Simulation summary

* tetragonal Mo₃Mn (101) (P4/mmm, no. 123): r²SCAN workfunction 4.26 eV
* tetragonal Mn₂Ir (001) (I4/mmm, no. 139): r²SCAN workfunction 3.88 eV
* Nb2Fe3Al (P63/mmc), (0001) surface: r²SCAN workfunction 4.13 eV
* orthorhombic MnRhSi (101) (Pnma, no. 62): r²SCAN workfunction 4.33 eV
* orthorhombic AgAsS (010) (Pnma, no. 62): r²SCAN+rVV10 workfunction 5.17 eV
* tetragonal FeRhAl₂ (001) (P4/nmm, no. 129): r²SCAN workfunction 2.97 eV
* monoclinic MoCo (013) (P2₁/m, no. 11): PBEsol workfunction 4.87 eV
* ScHg2Sn (Cmcm), (110) surface: r²SCAN+rVV10 workfunction 4.35 eV
* tetragonal CoIr (112) (I4₁/amd, no. 141): r²SCAN workfunction 5.23 eV
* orthorhombic VMnC (101) (P2₁2₁2, no. 18): r²SCAN workfunction 3.53 eV
* cubic Ta₆IrAu (321) (Pm3̄, no. 200): r²SCAN workfunction 4.06 eV
* Nb2O3 (R-3c), (0001) surface: r²SCAN workfunction 3.61 eV